Calculated properties

Compound, Symmetry, Case, Method, Remark, Result
a-HfO₂/a-In₂O₃ stack, -, In atom (bonded to 5 O at 2.08 to 2.18 Å; 2.5 Å from the defect's centre; 1.3 Å into the amorphous In2O3 from the interface) at an O vacancy with 2 N in place of 2 O beside it (charge +6; 1.3 Å into the amorphous In2O3 from the interface) in a stack, PBEsol ΔSCF on HSE06 geometries, atoms' shifts narrowly missed their lab check; one small model of the interface; includes a wider rearrangement of the stack; an unsure alignment; atoms move off their sites, In 3d binding energy shift with respect to the same atom without the defect 0.48 eV; initial-state contribution to the In 3d core-level shift relative to the same atom without the defect 0.51 eV; final-state relaxation contribution to the In 3d BE shift vs. the same atom with no defect -0.03 eV
Si vacancy near the SiO₂/relaxed Si₀.₇₅Ge₀.₂₅(001) interface, -, "3.8 Å into the Si0.75Ge0.25 from interface 1, at a site bonded to 1 Ge + 3 Si, Fermi level at the VBM of Si0.75Ge0.25, against Si", r²SCAN, one site in one model; includes a wider rearrangement of the stack; the defect moves or rebonds away from this site; not checked against measurements, formation energy of the 0 charge state 2.18 eV
sinoite (Si₂N₂O), -, "N antisite on the O site, net spin 1 μB at charge 0 and 0 μB at charge -1", r²SCAN, "from an extrapolated curve; such barriers missed their lab check, and real ones can be far lower", classical hole capture barrier at charge -1 from the configuration coordinate diagram 0.13 eV
amorphous gallium-zinc oxide (1:1 Ga:Zn), -, "Zn atom (bonded to 5 O at 2.00 to 2.13 Å), defect-free, quenched sample 5", r²SCAN, such values missed their lab check; a learned potential made the glass, ⁶⁷Zn NMR quadrupolar coupling parameter C_Q 24.9 MHz; electric field gradient asymmetry parameter 0.46
W, Im-3m, "self-supporting film (orientation (110), thickness 1.12 nm), 5 atomic layers, with 7 O atoms/nm² adsorbed in an ordered layer on the top face", RPBE on rescaled r²SCAN geometries, -, density of states at the Fermi energy per conductor atom 0.594 states/(eV atom)
polar orthorhombic (Pca21) HfO₂ with Y on 6.25% of the cation sites and compensating vacancies on 1.56% of the O sites, -, "clamped to the polar phase's (111) plane at -3% biaxial strain, in its own lowest orientation, one quasi-random Hf30Y2O63 cell", HSE06 on r²SCAN+rVV10 geometries, not checked against measurements, ΔE relative to the polar Pca2_1 film -5.6 meV per formula unit
Ru, P6₃/mmc, "V randomly substituted for Ru, 12.0 per 100 lattice sites, atoms at rest, averaged over directions", LDA + Kubo-Greenwood on PBEsol geometries, -, electrical resistivity in the T → 0 limit 27.6 uOhm cm; residual resistivity per unit defect concentration 2.3 μΩ cm per % of sites
"CH₃CH₂OH* → CH₃CH₂O* + H*, Rh(111), 2.5 Me-amd nm⁻² precoverage", -, "1.57 nm² cell, Me-amd: N,N'-dimethylacetamidinate", optB88-vdW//rev-vdW-DF2, the same calculation in rev-vdW-DF2 missed its lab check on clean surfaces' barriers, activation energy from the adsorbed reactant 0.78 eV; transition-state energy relative to the separately adsorbed products 0.82 eV
bare alpha-Al₂O₃ (0001), -, "surface O atom (bonded to 3 Al, and to W of the adsorbate; 0.2 Å below the adsorbate-free surface's top heavy atom; one of 2 alike) beside the adsorbed product of the step WF5* → WF4* + F* (earlier: WF6 dissociates at its bond to F), coverage 0.73 per nm²", HSE06 ΔSCF on r²SCAN+rVV10 geometries, "its lab check passed, but had no case like this; the product may have lower forms", "O 1s BE (vs. E_vac of the adsorbate-free surface, one-point calibration to experiment) 537.08 eV; EB(O 1s) − EB(substrate O 1s) 1.84 eV"
"fluorinated monoclinic HfO2(-111), with 18.3 F per nm²", -, "ligand transfer F* + HBr → Br* + HF, which hands Br to a top Hf atom (originally bonded to 5 F and 3 O), 1.31 nm² cell", HSE06-D3(BJ)//r²SCAN+rVV10, "r2SCAN+rVV10 missed its lab check on barriers; a higher saddle may lie on the way; a lower path may exist; a surface atom is also pulled from its site; other bonds change too; the saddle covers only part of the step; the starting site has a lower form; the surface is metastable, as it has a lower form", reverse reaction barrier with the products still adsorbed 0.59 eV
reaction Pt(CH3)2(CO)2(g) + 5/2 O2(g) → Pt(s) + 2 CO2(g) + 2 CO(g) + 2 H2(g) + H2O(g), -, -, RPBE//rev-vdW-DF2, "this method missed its lab check, putting depositions too far uphill", "electronic contribution to the reaction energy -8.46 eV; free energy change of the reaction at 200 °C, 1 bar of each gas -10.72 eV; free energy change of the reaction at 300 °C, 1 bar of each gas -11.12 eV; free energy change of the reaction at 400 °C, 1 bar of each gas -11.52 eV"
N₂H₄ adsorbed on (CH₃)₃CN-precovered Mo(321) with 3.0 (CH₃)₃CN per nm², -, 1.67 nm² cell, optB88-vdW//rev-vdW-DF2, the same calculation in rev-vdW-DF2 missed its lab check on clean surfaces; the layer has a lower arrangement that the search missed; the search may have missed a lower arrangement of the layer, adsorption energy E_ads (negative = bound) -1.63 eV
"isolated Ti(ads) on biaxially strained Ni(111) (ε = −1.5%, compressive)", -, -, r²SCAN+rVV10, not checked against measurements, "surface migration energy by the hopping mechanism, easiest direction 0.097 eV"
"OH/H-terminated Ge(100)-(2×1), one OH and one H per dimer with the OH all on one side of the row, with 3.1 OH per nm² replaced by F", -, "reaction OH(surface) + HF(g) → F(surface) + H2O(g), 1.28 nm² cell", r²SCAN+rVV10, this method missed its lab check on metals, ΔEr averaged over coverage from 0 to this value -0.29 eV; mean ΔE_rxn from 2.3 nm⁻² up to this coverage -0.32 eV
HfZrO4, Pc, "W on Hf's site next to interstitial O, polar orthorhombic phase, Hf and Zr in alternate (001) planes, charge +1, spin 1/2, about C1 symmetry, nucleus: O with 1 W at 1.95 Å, 1 O at 1.97 Å and 2 Zr at 2.31 to 2.53 Å, part of the defect and with the most spin", HSE06, this charge is never the stable one, smallest-magnitude principal value of the ¹⁷O hyperfine tensor 46.5 MHz; intermediate-magnitude principal value of the ¹⁷O hyperfine tensor 48.3 MHz; ¹⁷O HFC principal value Aii (greatest in magnitude) -248 MHz; core spin-polarisation contribution to A_iso(¹⁷O) 87.4 MHz
dimerized 2×1 (100) surface of Si₀.₅Ge₀.₅ with one hydrogen atom chemisorbed on each dimer atom, -, "gain peak (mostly the symmetric C-H stretch of CH3 bonded to C) in the infrared difference spectrum (after less before, reacting groups only, field normal to the surface, 20 cm-1 line width) of the step Si-H* + Hf(NEtMe)4 → Si-Hf(NEtMe)3* + HNEtMe, 1.2 nm² cell", r²SCAN+rVV10, one random arrangement of the alloy; the product may have lower forms, ν̃_harm 3008 1/cm
zero-bias junction of w-Zn₀.₆₇Mg₀.₃₃O(0001) with Ti-terminated TiC(111) on both sides, -, "8 cation planes thick, ordered alloy with zigzag chains of the rarer cation, rock-salt TiC strained to fit the film, single domain", PBEsol with a finer k-mesh on r²SCAN+rVV10 geometries, "the same calculation in HSE06 missed its lab check; the electrode is strained by up to 6.1%; an interface reacted; carriers spilled into the film in r2SCAN+rVV10, so barriers and fields reflect a pinned band edge, not the interface", electron injection barrier at the electrode from which the polarization points away -1.00 eV; electron Schottky barrier height with polarization pointing toward the interface -0.06 eV; hole SBH at the interface on the tail side of the polarization vector 2.60 eV; Schottky barrier for holes ΦBp (P toward the contact) 1.66 eV
amorphous SiO2 with 4.1 OH per nm², -, "band of the Si-O stretch of OH bonded to Si (mixed with the bend of OH bonded to Si; Si-O stretch of O bonded to Hf and Si; the higher in wavenumber of 2 such; 2 modes per cell) at the reacting site before the step O-H* + (O)2Hf(C5H5)(NMe2)* → (O)3Hf(C5H5)* + HNMe2 (earlier: HfCp(NMe2)3 binds at O-H and loses NMe2 as HNMe2, then the grafted group loses NMe2 as HNMe2 to another O-H), 1.5 nm² cell", GGA-PBEsol, "not checked against measurements; one small patch, and a learned potential made the glass; rough, from few k-points", in-plane IR intensity per cell (x + y) 87 km/mol
A-La₂O₃, -, "Ge–Si defect pair (Ge_La–Si_La), charge -1, spin 1/2, about C1 symmetry, nucleus: O with 3 La at 2.24 to 2.32 Å, 3.15 Å from the atom with the most spin", r²SCAN on HSE06 geometries, this charge is never the stable one, CQ(¹⁷O) 1.09 MHz; site spin magnetisation (Voronoi-cell integration) 0.025 electrons
gaseous RuCl2Br2, -, name: dibromodichlororuthenium, G0W0@ωB97X-D3(BJ)//ωB97X-D3(BJ), not checked against measurements, "EB of occupied level 13 (numbered from the HOMO, degenerate levels grouped) 25.3 eV"
zero-bias junction of w-AlN(0001) with Ti-terminated TiN(111) on both sides, -, "8 cation planes thick, rock-salt TiN strained to fit the film, abrupt single-domain model, with 1/3 N added for each outermost cation at its top interface, polarized away from the top interface", PBEsol with a finer k-mesh on r²SCAN+rVV10 geometries, the same calculation in HSE06 missed its lab check, electron injection barrier at the electrode from which the polarization points away 2.53 eV; electron Schottky barrier height with polarization pointing toward the interface 2.09 eV; hole SBH at the interface on the tail side of the polarization vector 1.68 eV; Schottky barrier for holes ΦBp (P toward the contact) 2.12 eV
"hydroxylated rutile SnO2(110), with 4.7 terminal OH and 4.7 bridging OH per nm²", -, "ordered monolayer of the aminosilane C14H16F17NSi (O-H* + R-SiMe2(NMe2) → O-SiMe2R* + HNMe2, R = 1H,1H,2H,2H-perfluorodecyl), 2.33 molecules per nm², 1 per cell", optB88-vdW on rev-vdW-DF2 geometries, not checked against measurements; sensitive to the slab's thickness, "ΔE_rxn per molecule (vs uncoated surface + gas, negative if favourable) -1.82 eV"
bare anatase TiO₂(001), -, "etch step HBr(g) → Br (on 1 Ti) + H (on 1 O), with the surface's Ti-O parted (HBr splitting its H-Br bond, starting over Ti and O), 1.28 nm² cell", r²SCAN+rVV10, "not checked against measurements; the surface is metastable, as it has a lower form", ΔE_rxn (separated reactants → product) -2.28 eV
RuO₄ adsorbate on a clean GaN(10-10) substrate, -, "coverage 1.01 per nm², intact", r²SCAN+rVV10, "the gap nearly closes, so it's sensitive to the cell and method; at best metastable, as a reacted form is lower in r2SCAN+rVV10", shortest Ru_ads–N_surf bond distance 2.09 Å; shortest O_ads–Ga_surf bond distance 1.90 Å; largest change in d(Ru–O) from the free to the adsorbed molecule 0.155 Å
amorphous In-Zn oxide (In:Zn = 1:3), -, "O atom (bonded to 1 In and 3 Zn; 2.64 Å from the defect) at an O vacancy holding two H (charge +2; as one H on metal and a hydroxyl; the missing O was bonded to 1 In and 3 Zn; nearest metals In at 1.9 Å, Zn at 2.2 Å, Zn at 2.2 Å, Zn at 2.3 Å and In at 3.3 Å)", r²SCAN, "not checked against measurements; a learned potential made the glass; without the cell's charged background, about 0.2 eV higher per unit of positive charge; with the core hole its sign may differ", "O 1s binding energy shift in the initial-state approximation, relative to the O mean in the pristine film 0.09 eV; initial-state O 1s core-level binding energy shift relative to the same atom in the defect-free structure -0.34 eV"
fragmentation of adsorbed SiH₂I₂ into adsorbed SiH₂I and one iodine adatom on the Si-terminated (111) face of C54 TiSi₂ precovered with fluorine at an areal density of 15.4 atoms/nm², -, 1.36 nm² cell, harmonic transition-state theory on rev-vdW-DF2, "this method missed its lab check on clean surfaces' barriers; the surface itself rearranges; the layer rearranges into a lower form than its reference; the layer has a lower arrangement that the search missed; counts from the reactant's rearranged layer; the top may be too high, as its layer is in a higher form than the reactant's; may include a further rebuilding of the surface", log10 of the forward rate coefficient in s⁻¹ at 200 °C -13.4; log10 of the forward rate coefficient in s⁻¹ at 300 °C -8.9; log10 of the forward rate coefficient in s⁻¹ at 400 °C -5.8
amorphous indium-zinc oxide (1:1 In:Zn), -, "In atom (with a share of the trapped electrons; neighbours O at 2.09, 2.38, 2.38, 2.39 and 2.48 Å; nearest metal Zn at 2.75 Å; 2.98 Å from the defect) at interstitial H (charge -1; as a hydroxyl; nearest metals Zn at 2.4 Å, Zn at 2.5 Å, Zn at 2.8 Å, Zn at 2.8 Å and Zn at 2.8 Å)", HSE06 on r²SCAN geometries, "such values missed their lab check, which had only other elements; a learned potential made the glass; it may ionize in a larger cell; metals trap two of the electrons, and in HSE06 such forms are almost never as stable as charge +1", ¹¹⁵In NMR quadrupolar coupling parameter C_Q -382 MHz; electric field gradient asymmetry parameter 0.04
Al2 Au1, Fm-3m, "Ru diffusing by the vacancy mechanism, on Al's site, paired with a vacancy of Al, rich limits set by the pure elements or spontaneous vacancies, ignoring other compounds", r²SCAN, this method missed its lab check; an upper bound; diffusion in real samples may be far faster, Au-rich activation energy for diffusion via equilibrium vacancies 2.02 eV; Al-rich activation energy for diffusion via equilibrium vacancies 2.75 eV
oxidative addition PtCl₂(CO)₂(g) + Cl₂(g) → PtCl₄(CO)₂(g), -, -, PW6B95-D3(BJ)//ωB97X-D3(BJ), the same calculation in ωB97M-V missed its lab check on transition metals' reaction enthalpies; the path may end in a higher isomer of the product, enthalpy change from reactants to products at 298 K -8.5 kJ/mol
"amorphous multicomponent oxide with In, Ga and Zn cations in a mole ratio of 1:1:2", -, "O atom (neighbours Ga at 1.85 Å (which has 4 O), Ga at 1.92 Å (4 O), In at 2.10 Å (6 O); 2.37 Å from the defect) at interstitial H (charge -1; as H on metal; nearest metals Ga at 1.7 Å, Zn at 1.8 Å, Zn at 2.3 Å, Ga at 2.4 Å and Ga at 3.5 Å)", LAK ΔSCF on r²SCAN geometries, "not checked against measurements; a learned potential made the glass; usually not the lowest form at this charge; without the cell's charged background, about 0.2 eV higher per unit of positive charge", oxygen 1s core-level binding energy minus its mean value in the film without defects -0.14 eV
Al7BN8, Cm, "interstitial W, an ordered alloy", HSE06, "a lower state may be missing; spin-orbit coupling matters here, and is left out; less sure for a partly filled d or f shell; a charge may not be stable; the carriers may be the host's own; the host's gap may be too narrow; this method missed its lab check", transition level ε(2-/-) measured from the VBM 4.61 eV; transition level ε(2-/-) measured down from the CBM 0.43 eV; transition level ε(3-/2-) measured from the VBM 5.03 eV; transition level ε(3-/2-) measured down from the CBM 0.01 eV
interstitial O near the interface of amorphous ZrO2 on amorphous Al2O3, -, "5.1 Å into the amorphous Al2O3 from interface 2, bonded to 2 O at charge +2, bonded to 3 Al at charge -2", HSE06, one site in one model; the defect moves or rebonds away from this site; this method missed its lab check, "17O isotropic hyperfine interaction at the main spin-bearing atom, charge state -1 -48.3 MHz"